Calculated properties

Crystal & Symmetry & Case & Theory & Result \\
\hline
MgZn$_{5}$O$_{6}$ & No. 8 & carriers: electrons & PBEsol, with HSE06's band energies & best-axis electron mobility from a full-matrix-element calculation 310 cm²/Vs; n-type weighted mobility μ$_{n}$(m$_{d}$*/m$_{0}$)^(3/2) 43 cm²/Vs; electron momentum scattering time 49 fs; thermopower magnitude at an electron density of 10¹⁸ cm⁻³ from the same model 280 μV K⁻¹; relative contribution of acoustic phonons to the resistivity for conduction electrons, to the nearest 5 per cent 20 %; DOS effective mass m*$_{d}$ of electrons with HSE06 band energies 0.27 mₑ \\
RbKZnPb & No. 11 & carriers: electrons & PBEsol, with HSE06's band energies & best-axis electron mobility from a full-matrix-element calculation 120 cm²/Vs; n-type weighted mobility μ$_{n}$(m$_{d}$*/m$_{0}$)^(3/2) 56 cm²/Vs; electron momentum scattering time 31 fs; thermopower magnitude at an electron density of 10¹⁸ cm⁻³ from the same model 430 μV K⁻¹; relative contribution of acoustic phonons to the resistivity for conduction electrons, to the nearest 5 per cent 5 %; DOS effective mass m*$_{d}$ of electrons with HSE06 band energies 0.74 mₑ \\
RbTlS2 & I4/mcm & carriers: electrons & PBEsol, with HSE06's band energies & best-axis electron mobility from a full-matrix-element calculation 150 cm²/Vs; ab-plane electron mobility μ$_{e}$ for tetragonal, trigonal or hexagonal symmetry 82 cm²/Vs; mobility of electrons parallel to the crystallographic c axis 150 cm²/Vs; n-type weighted mobility μ$_{n}$(m$_{d}$*/m$_{0}$)^(3/2) 22 cm²/Vs; electron momentum scattering time 21 fs; thermopower magnitude at an electron density of 10¹⁸ cm⁻³ from the same model 330 μV K⁻¹ \\
K$_{2}$LiGaF$_{6}$ & No. 225 & carriers: electrons & PBEsol, with HSE06's band energies & best-axis electron mobility from a full-matrix-element calculation 20 cm²/Vs; n-type weighted mobility μ$_{n}$(m$_{d}$*/m$_{0}$)^(3/2) 10 cm²/Vs; electron momentum scattering time 7 fs; relative contribution of acoustic phonons to the resistivity for conduction electrons, to the nearest 5 per cent 0.0 %; DOS effective mass m*$_{d}$ of electrons with HSE06 band energies 0.64 mₑ \\
CuBS$_{2}$ & No. 122 & carriers: electrons & PBEsol, with HSE06's band energies & best-axis electron mobility from a full-matrix-element calculation 940 cm²/Vs; ab-plane electron mobility μ$_{e}$ for tetragonal, trigonal or hexagonal symmetry 940 cm²/Vs; mobility of electrons parallel to the crystallographic c axis 530 cm²/Vs; n-type weighted mobility μ$_{n}$(m$_{d}$*/m$_{0}$)^(3/2) 230 cm²/Vs; electron momentum scattering time 200 fs; thermopower magnitude at an electron density of 10¹⁸ cm⁻³ from the same model 340 μV K⁻¹ \\
NaBeN & No. 129 & carriers: electrons & PBEsol, with HSE06's band energies & best-axis electron mobility from a full-matrix-element calculation 110 cm²/Vs; ab-plane electron mobility μ$_{e}$ for tetragonal, trigonal or hexagonal symmetry 110 cm²/Vs; electron mobility μ$_{n}$ parallel to c (tetragonal, trigonal or hexagonal symmetry) 61 cm²/Vs; n-type weighted mobility μ$_{n}$(m$_{d}$*/m$_{0}$)^(3/2) 39 cm²/Vs; electron momentum scattering time 31 fs; relative contribution of acoustic phonons to the resistivity for conduction electrons, to the nearest 5 per cent 30 % \\
NaNbS$_{2}$ & No. 194 & carriers: electrons & PBEsol, with HSE06's band energies & best-axis electron mobility from a full-matrix-element calculation 160 cm²/Vs; ab-plane electron mobility μ$_{e}$ for tetragonal, trigonal or hexagonal symmetry 120 cm²/Vs; electron mobility μ$_{n}$ parallel to c (tetragonal, trigonal or hexagonal symmetry) 160 cm²/Vs; electron weighted mobility μ$_{w}$ 370 cm²/Vs; electron momentum scattering time 45 fs; thermopower magnitude at an electron density of 10¹⁸ cm⁻³ from the same model 530 μV K⁻¹ \\
dolomite-type CaSn(BO$_{3}$)$_{2}$ & - & carriers: electrons & PBEsol, with HSE06's band energies & best-axis electron mobility from a full-matrix-element calculation 43 cm²/Vs; ab-plane electron mobility μ$_{e}$ for tetragonal, trigonal or hexagonal symmetry 43 cm²/Vs; electron mobility μ$_{n}$ parallel to c (tetragonal, trigonal or hexagonal symmetry) 21 cm²/Vs; n-type weighted mobility μ$_{n}$(m$_{d}$*/m$_{0}$)^(3/2) 22 cm²/Vs; electron momentum scattering time 15 fs; thermopower magnitude at an electron density of 10¹⁸ cm⁻³ from the same model 400 μV K⁻¹ \\
K$_{2}$AuSb & No. 63 & carriers: electrons & PBEsol, with HSE06's band energies & best-axis electron mobility from a full-matrix-element calculation 170 cm²/Vs; n-type weighted mobility μ$_{n}$(m$_{d}$*/m$_{0}$)^(3/2) 26 cm²/Vs; electron momentum scattering time 19 fs; thermopower magnitude at an electron density of 10¹⁸ cm⁻³ from the same model 390 μV K⁻¹; relative contribution of acoustic phonons to the resistivity for conduction electrons, to the nearest 5 per cent 0.0 %; DOS effective mass m*$_{d}$ of electrons with HSE06 band energies 0.42 mₑ \\
CaCdGe$_{2}$O$_{6}$ & No. 146 & carriers: electrons & PBEsol, with HSE06's band energies & best-axis electron mobility from a full-matrix-element calculation 230 cm²/Vs; ab-plane electron mobility μ$_{e}$ for tetragonal, trigonal or hexagonal symmetry 230 cm²/Vs; electron mobility μ$_{n}$ parallel to c (tetragonal, trigonal or hexagonal symmetry) 160 cm²/Vs; n-type weighted mobility μ$_{n}$(m$_{d}$*/m$_{0}$)^(3/2) 34 cm²/Vs; electron momentum scattering time 36 fs; thermopower magnitude at an electron density of 10¹⁸ cm⁻³ from the same model 290 μV K⁻¹ \\
CaMgSn$_{2}$O$_{6}$ & No. 146 & carriers: electrons & PBEsol, with HSE06's band energies & best-axis electron mobility from a full-matrix-element calculation 220 cm²/Vs; ab-plane electron mobility μ$_{e}$ for tetragonal, trigonal or hexagonal symmetry 220 cm²/Vs; electron mobility μ$_{n}$ parallel to c (tetragonal, trigonal or hexagonal symmetry) 160 cm²/Vs; n-type weighted mobility μ$_{n}$(m$_{d}$*/m$_{0}$)^(3/2) 39 cm²/Vs; electron momentum scattering time 39 fs; thermopower magnitude at an electron density of 10¹⁸ cm⁻³ from the same model 310 μV K⁻¹ \\
2H-PbI$_{2}$ & - & carriers: electrons & PBEsol, with HSE06's band energies & best-axis electron mobility from a full-matrix-element calculation 56 cm²/Vs; μ$_{n}$ (basal plane) 56 cm²/Vs; electron mobility μ$_{n}$ parallel to c (tetragonal, trigonal or hexagonal symmetry) 24 cm²/Vs; n-type weighted mobility μ$_{n}$(m$_{d}$*/m$_{0}$)^(3/2) 14 cm²/Vs; electron momentum scattering time 10 fs; thermopower magnitude at an electron density of 10¹⁸ cm⁻³ from the same model 390 μV K⁻¹ \\
CsKCdPb & P21/m & carriers: electrons & PBEsol, with HSE06's band energies & best-axis electron mobility from a full-matrix-element calculation 110 cm²/Vs; n-type weighted mobility μ$_{n}$(m$_{d}$*/m$_{0}$)^(3/2) 60 cm²/Vs; electron momentum scattering time 26 fs; thermopower magnitude at an electron density of 10¹⁸ cm⁻³ from the same model 470 μV K⁻¹; DOS effective mass m*$_{d}$ of electrons with HSE06 band energies 0.93 mₑ \\
PbSb2O6-type CaSb$_{2}$O$_{6}$ & - & carriers: electrons & PBEsol, with HSE06's band energies & best-axis electron mobility from a full-matrix-element calculation 100 cm²/Vs; ab-plane electron mobility μ$_{e}$ for tetragonal, trigonal or hexagonal symmetry 100 cm²/Vs; electron mobility μ$_{n}$ parallel to c (tetragonal, trigonal or hexagonal symmetry) 66 cm²/Vs; n-type weighted mobility μ$_{n}$(m$_{d}$*/m$_{0}$)^(3/2) 24 cm²/Vs; electron momentum scattering time 22 fs; relative contribution of acoustic phonons to the resistivity for conduction electrons, to the nearest 5 per cent 0.0 % \\